- wurtzite aluminum nitride, substitutional oxygen impurity at the nitrogen site paired with a nitrogen vacancy, spin-1/2 center with charge -1, near-Cs symmetry: HSE06 total net spin on aluminum atoms 0.72 electrons, total net spin on nitrogen atoms 0.27 electrons, total net spin on oxygen atoms 0.01 electrons